| formula | case | functional | remark | onset of the O K-edge absorption (where the cross-section reaches 0.25 Mb, with 1 eV broadening, calibrated to ZnO's measured peak, mean over 32 sites) [eV] | onset of the O K-edge absorption (where the cross-section reaches 0.25 Mb, with 1 eV broadening, calibrated to ZnO's measured peak, lowest of 32 sites) [eV] | onset of the O K-edge absorption (where the cross-section reaches 0.25 Mb, with 1 eV broadening, calibrated to ZnO's measured peak, highest of 32 sites) [eV] | scatter (1σ) of the onset of the O K-edge absorption (over 32 sites) [eV] | onset of the O K-edge absorption (where the cross-section reaches 0.25 Mb, with 1 eV broadening, calibrated to ZnO's measured peak, mean over the 4 sites where it's bonded to 2 Ga and 1 Zn) [eV] | onset of the O K-edge absorption (where the cross-section reaches 0.25 Mb, with 1 eV broadening, calibrated to ZnO's measured peak, mean over the 5 sites where it's bonded to 2 In and 1 Ga) [eV] |
|---|---|---|---|---|---|---|---|---|---|
| InGaZnO4 (amorphous, low density, 4.75 g/cm³) | random O atom, pristine | r2SCAN with half a core hole | such values missed their lab check; a learned potential made the glass | 531.84 | 531.04 | 532.85 | 0.53 | 532.64 | 531.52 |